First-principles data

CsRbO (space group Pnma); r²SCAN; volume: 26 Å^3/atom
K2Sc2GeTe5 (space group R3m); HSE06; calculated electronic band gap: 1.4 eV
BPS$_{3}$ (space group #198); r²SCAN+rVV10; calculated electronic band gap: 1.9 eV
LiRhTiO$_{4}$ (lithium rhodium titanium oxide) (space group #74); r²SCAN; E$_{form}$: -2.3 eV per atom
ScTi$_{3}$Mn$_{2}$Fe$_{6}$ intermetallic (space group #156); r²SCAN; E$_{form}$: -0.2 eV per atom
FrLiCl$_{2}$ (francium lithium chloride) (space group #119); r²SCAN+rVV10; calculated electronic band gap: 5.8 eV
BNI (space group Aem2); rev-vdW-DF2; E$_{form}$: -0.9 eV per atom
Mg(ClO4)2·4H2O (space group C2/m); r²SCAN+D3; calculated electronic band gap: 6.3 eV